wakefieldite (yttrium vanadate), element: V; PBEsol, harmonic; PBEsol rms displacement of V along one axis at 298 K: 0.068 Å